[r²SCAN] MoBe3Cd4Sn8P16 [I-4]: formation energy = -0.2 eV per atom
[r2SCAN+rVV10] Sc5Co2In4 [Pbam]: formation energy = -0.5 eV per atom